DFT results

crystal; symmetry; theory; result
Al2 Cl8 Ga1 Rb1; R-3, No. 148; r2SCAN+rVV10; "rubidium 4p occupation number per atom 6.0; band center ε_4p − E_VBM of occupied Rb states -9.21 eV; gallium 4s occupation number per atom 2.0; band center ε_4s − E_VBM of occupied Ga states -2.06 eV; gallium 4p occupation number per atom 0.7; aluminum 3p occupation number per atom 1.5"
GaSbO3; Cc; r2SCAN; "effective mass of electrons at an angle of 13° to the crystallographic c axis 0.48 m_0; m_e* along b 0.50 m_0; electron effective mass at 13° from the normal to the bc plane 1.1 m_0"